Computed values

PBE+D3(BJ) gives ordered Hf$_{0.5}$Zr$_{0.5}$F$_4$ (P2, #3) (remark: doubtful) an interaxial angle β in the conventional cell of 115.3 deg.